Computed values

When the gas-phase formation of W(SiCl3)Br4 and HBr from WBr5 and SiHCl3 by silylation is calculated with transition-state theory with Eckart tunneling on PW6B95-D3(BJ)//ωB97X-D3(BJ) (remark: not checked against measurements; strong spin-orbit coupling is left out), the log10(k_∞/cm³ molecule⁻¹ s⁻¹) at 100 °C is -31.0, the log10(k_∞/cm³ molecule⁻¹ s⁻¹) at 200 °C is -27.8, the log10(k_∞/cm³ molecule⁻¹ s⁻¹) at 300 °C is -25.6 and the log10(k_∞/cm³ molecule⁻¹ s⁻¹) at 400 °C is -24.1.
When the gas-phase oxidative addition MoCl4 + Cl2 → MoCl6 is calculated with transition-state theory with Eckart tunneling on ωB97M-V//ωB97X-D3(BJ) (remark: this method missed its lab check on rates; needs a change of spin, so may be far slower; may be far slower at low pressure; a path in another spin may be far faster), the log10 k (k in cm³ molecule⁻¹ s⁻¹, 100 °C, triplet path, high-pressure limit) is -27.4, the log10 k (k in cm³ molecule⁻¹ s⁻¹, 200 °C, triplet path, high-pressure limit) is -24.5, the log10 k (k in cm³ molecule⁻¹ s⁻¹, 300 °C, triplet path, high-pressure limit) is -22.5 and the log10 k (k in cm³ molecule⁻¹ s⁻¹, 400 °C, triplet path, high-pressure limit) is -21.0.
When the gas-phase ligand-exchange reaction Mo(CH3)3Cl2 + Al(CH3)3 → Mo(CH3)4Cl + Al(CH3)2Cl is calculated with transition-state theory with Eckart tunneling on PBE0-D3(BJ)//ωB97X-D3(BJ) (remark: not checked against measurements; a lower saddle may exist; overstated, as the saddle lies below the reactants), the log10(k_∞/cm³ molecule⁻¹ s⁻¹) at 100 °C is -14.5, the log10(k_∞/cm³ molecule⁻¹ s⁻¹) at 200 °C is -14.6, the log10(k_∞/cm³ molecule⁻¹ s⁻¹) at 300 °C is -14.6 and the log10(k_∞/cm³ molecule⁻¹ s⁻¹) at 400 °C is -14.6.
When the gas-phase formation of Re(SiH3)Cl4 and SiH3Cl from ReCl5 and Si2H6 by silylation is calculated with transition-state theory with Eckart tunneling on PW6B95-D3(BJ)//ωB97X-D3(BJ) (ωB97X-V for some structures) (remark: not checked against measurements; a lower saddle may exist; part of the path wasn't followed, so the barrier may be higher; strong spin-orbit coupling is left out), the log10(k_∞/cm³ molecule⁻¹ s⁻¹) at 100 °C is -24.7, the log10(k_∞/cm³ molecule⁻¹ s⁻¹) at 200 °C is -22.6, the log10(k_∞/cm³ molecule⁻¹ s⁻¹) at 300 °C is -21.2 and the log10(k_∞/cm³ molecule⁻¹ s⁻¹) at 400 °C is -20.2.
When the gas-phase protolysis ScCp3 + CH3OH → Sc(CH3O)Cp2 + CpH is calculated with transition-state theory with Eckart tunneling on ωB97M-V//ωB97X-D3(BJ) (remark: this method missed its lab check on rates; overstated, as the saddle lies below the reactants), the log10(k_∞/cm³ molecule⁻¹ s⁻¹) at 100 °C is -11.1, the log10(k_∞/cm³ molecule⁻¹ s⁻¹) at 200 °C is -11.8, the log10(k_∞/cm³ molecule⁻¹ s⁻¹) at 300 °C is -12.2 and the log10(k_∞/cm³ molecule⁻¹ s⁻¹) at 400 °C is -12.4.
When the abstraction reaction HfI4 + SiCl3 → HfI3 + SiCl3I in the gas phase is calculated with transition-state theory with Eckart tunneling on ωB97M-V//ωB97X-D3(BJ) (remark: not checked against measurements; part of the path wasn't followed, so the barrier may be higher; strong spin-orbit coupling is left out), the log10(k_∞/cm³ molecule⁻¹ s⁻¹) at 100 °C is -17.7, the log10(k_∞/cm³ molecule⁻¹ s⁻¹) at 200 °C is -17.1, the log10(k_∞/cm³ molecule⁻¹ s⁻¹) at 300 °C is -16.6 and the log10(k_∞/cm³ molecule⁻¹ s⁻¹) at 400 °C is -16.3.
We ran transition-state theory with Eckart tunneling on r²SCAN-D4//ωB97X-D3(BJ) on the gas-phase protolysis Ni(CH2CHCH2)Cp + CH3SH → Ni(CH2CHCH2)(CH3S) + CpH (remark: the same calculation in ωB97M-V missed its lab check on rates; part of the path wasn't followed, so the barrier may be higher) and found that its log10(k_∞/cm³ molecule⁻¹ s⁻¹) at 100 °C is -21.1, its log10(k_∞/cm³ molecule⁻¹ s⁻¹) at 200 °C is -19.3, its log10(k_∞/cm³ molecule⁻¹ s⁻¹) at 300 °C is -18.4 and its log10(k_∞/cm³ molecule⁻¹ s⁻¹) at 400 °C is -17.8.
When the protonolysis reaction RhCl(CO)2 + CH3C(O)OH → Rh(CH3C(O)O)(CO)2 + HCl in the gas phase is calculated with transition-state theory with Eckart tunneling on PBE0-D3(BJ)//ωB97X-D3(BJ) (remark: the same calculation in ωB97M-V missed its lab check on rates; overstated, as the saddle lies below the reactants), the log10(k_∞/cm³ molecule⁻¹ s⁻¹) at 100 °C is -12.8, the log10(k_∞/cm³ molecule⁻¹ s⁻¹) at 200 °C is -13.3, the log10(k_∞/cm³ molecule⁻¹ s⁻¹) at 300 °C is -13.6 and the log10(k_∞/cm³ molecule⁻¹ s⁻¹) at 400 °C is -13.8.
We ran transition-state theory with Eckart tunneling on ωB97M-V//ωB97X-D3(BJ) on the gas-phase reaction In(CH3)3 + HBr → In(CH3)2Br + CH4 (remark: this method missed its lab check on rates) and found that its log10(k_∞/cm³ molecule⁻¹ s⁻¹) at 100 °C is -14.7, its log10(k_∞/cm³ molecule⁻¹ s⁻¹) at 200 °C is -14.4, its log10(k_∞/cm³ molecule⁻¹ s⁻¹) at 300 °C is -14.2 and its log10(k_∞/cm³ molecule⁻¹ s⁻¹) at 400 °C is -14.0.
We ran transition-state theory with Eckart tunneling on PBE0-D3(BJ)//ωB97X-D3(BJ) on the gas-phase protolysis Hf(N(CH3)2)4 + CH3CH(CH3)OH → Hf(CH3CH(CH3)O)(N(CH3)2)3 + HN(CH3)2 (remark: the same calculation in ωB97M-V missed its lab check on rates; overstated, as the saddle lies below the reactants) and found that its log10(k_∞/cm³ molecule⁻¹ s⁻¹) at 100 °C is -10.3, its log10(k_∞/cm³ molecule⁻¹ s⁻¹) at 200 °C is -11.5, its log10(k_∞/cm³ molecule⁻¹ s⁻¹) at 300 °C is -12.3 and its log10(k_∞/cm³ molecule⁻¹ s⁻¹) at 400 °C is -12.9.
When the gas-phase reaction SiHI2N(CH3)2 + HI → SiI3N(CH3)2 + H2 is calculated with transition-state theory with Eckart tunneling on PW6B95-D3(BJ)//ωB97X-D3(BJ) (remark: the same calculation in ωB97M-V missed its lab check on rates), the log10(k_∞/cm³ molecule⁻¹ s⁻¹) at 100 °C is -32.9, the log10(k_∞/cm³ molecule⁻¹ s⁻¹) at 200 °C is -28.9, the log10(k_∞/cm³ molecule⁻¹ s⁻¹) at 300 °C is -26.3 and the log10(k_∞/cm³ molecule⁻¹ s⁻¹) at 400 °C is -24.4.
When the gas-phase reaction SiF3OCH3 + CH3OH → SiF2(OCH3)2 + HF is calculated with transition-state theory with Eckart tunneling on CCSD(T)//ωB97X-D3(BJ) (remark: the same calculation in ωB97M-V missed its lab check on rates), the log10(k_∞/cm³ molecule⁻¹ s⁻¹) at 100 °C is -27.6, the log10(k_∞/cm³ molecule⁻¹ s⁻¹) at 200 °C is -24.9, the log10(k_∞/cm³ molecule⁻¹ s⁻¹) at 300 °C is -23.1 and the log10(k_∞/cm³ molecule⁻¹ s⁻¹) at 400 °C is -21.8.